{"formula": "hydroxylated anatase TiO2(001), with 4.7 terminal OH per nm²", "case": "surface O atom (bonded to Ti, and to Ti of the adsorbate; 0.4 Å below the adsorbate-free surface's top heavy atom) beside the adsorbed product of the step O-H* + TiI4 → O-TiI3* + HI, coverage 0.78 per nm²", "xc": "r2SCAN+rVV10", "remark": "the real surface's full reconstruction is left out; the product may have lower forms", "d_O-Ti [Å]": 1.80, "O–Ti(ads) bond length [Å]": 1.82}
{"formula": "bixbyite In2O3", "case": "titanium–oxygen complex (Ti_In–O_i), C1 geometry, q = -1", "xc": "HSE06 at r2SCAN's lattice", "length of the defect's O-Ti bond [Å]": 1.764}